{"compound": "Sc3ZrN4", "space_group": "#221", "method": "GGA-PBEsol", "electronic DOS in a window of about ±0.2 eV centered on the Fermi energy [states/eV per atom]": 0.141, "G_H [GPa]": 176.8, "Young's modulus E in the Hill approximation [GPa]": 422.8, "C11 [GPa]": 481.8, "C12 [GPa]": 106.0, "C44 [GPa]": 169.9}
{"compound": "GaFe5", "space_group": "#123", "method": "GGA-PBEsol", "electronic DOS in a window of about ±0.2 eV centered on the Fermi energy [states/eV per atom]": 1.160, "spin polarization near E_F [%]": -9.03, "G_H [GPa]": 75.22, "Young's modulus E in the Hill approximation [GPa]": 193.3, "C11 [GPa]": 186.6, "C12 [GPa]": 99.97}
{"compound": "ordered Hf0.5Zr0.5Se3", "space_group": "#6", "system": "in the HfZrS6 lattice", "method": "rev-vdW-DF2", "electronic DOS in a window of about ±0.2 eV centered on the Fermi energy [states/eV per atom]": 0.269}
{"compound": "Fe4PtMn", "space_group": "#65", "method": "GGA-PBEsol", "electronic DOS in a window of about ±0.2 eV centered on the Fermi energy [states/eV per atom]": 0.889, "spin polarization near E_F [%]": 16.62, "largest on-site spin moment [μB]": 3.002}
{"compound": "Mn3Si", "space_group": "#194", "system": "in the Mn3Ge lattice", "method": "HISS", "electronic DOS in a window of about ±0.2 eV centered on the Fermi energy [states/eV per atom]": 0.370, "spin polarization near E_F [%]": -32.62, "largest on-site spin moment [μB]": 3.623, "experiment": "unstrained Mn3Si (DO3, Fm-3m): ordered moment = 1.72 μB (for Mn, B site)"}
{"compound": "Ir6CrTi", "space_group": "#187", "method": "rev-vdW-DF2", "electronic DOS in a window of about ±0.2 eV centered on the Fermi energy [states/eV per atom]": 0.539}
{"compound": "AgSnBi2Te4", "space_group": "P2/m", "method": "GGA-PBEsol", "electronic DOS in a window of about ±0.2 eV centered on the Fermi energy [states/eV per atom]": 0.582}
{"compound": "Ag3Sn", "space_group": "Fm-3m", "method": "r²SCAN-L", "electronic DOS in a window of about ±0.2 eV centered on the Fermi energy [states/eV per atom]": 0.230, "average band velocity magnitude at E_F [10⁵ m/s]": 11.38}
{"compound": "Cu8Pd", "space_group": "#139", "system": "+2.4% uniaxial strain parallel to [001]", "method": "DFT-LDA", "remark": "doubtful: the k-mesh, or the interpolation on it, may be too coarse", "electronic DOS in a window of about ±0.2 eV centered on the Fermi energy [states/eV per atom]": 0.276}
{"compound": "Cr2Ti3", "space_group": "#166", "method": "DFT-LDA", "electronic DOS in a window of about ±0.2 eV centered on the Fermi energy [states/eV per atom]": 1.015}
{"compound": "Ru7Ti", "space_group": "#225", "method": "GGA-PBEsol", "electronic DOS in a window of about ±0.2 eV centered on the Fermi energy [states/eV per atom]": 1.067}
{"compound": "ordered Mg0.5Zn0.5S0.5Se0.5", "space_group": "#10", "system": "under 9 GPa pressure", "method": "DFT-LDA", "electronic DOS in a window of about ±0.2 eV centered on the Fermi energy [states/eV per atom]": 0.181}